DFT results

1. orthorhombic (Pca2_1) ZrO2(001) ferroelectric capacitor with Zr-terminated ZrN(111) electrodes at zero bias, 8 cation planes thick, rock-salt ZrN strained to fit the film, abrupt single-domain model, polarization counted from cubic fluorite: RPBE on r2SCAN+rVV10 geometries (remark: the same calculation in HSE06 missed its lab check; the electrode is strained by up to 6.2%; a band edge is near the Fermi level in r2SCAN+rVV10, so carriers may spill into the film) electron barrier (interface that the polarization points away from) 0.57 eV, electron barrier (interface that the polarization points toward) 0.26 eV, hole barrier (interface that the polarization points away from) 3.37 eV, hole barrier (interface that the polarization points toward) 3.69 eV
2. a shorted capacitor of polar (Pca21) Hf0.5Zr0.5O2 (001) between W(110) electrodes, 8 cation planes thick, ordered alloy, bcc W strained to fit the film, abrupt single-domain model, polarization counted from cubic fluorite, with Al in place of all the outermost cations and 1/2 O removed for each outermost cation at its top interface, polarized toward the top interface: LDA on r2SCAN+rVV10 geometries (remark: the same calculation in HSE06 missed its lab check) electron barrier (interface that the polarization points away from) 1.30 eV, electron barrier (interface that the polarization points toward) 1.17 eV, hole barrier (interface that the polarization points away from) 2.69 eV, hole barrier (interface that the polarization points toward) 2.82 eV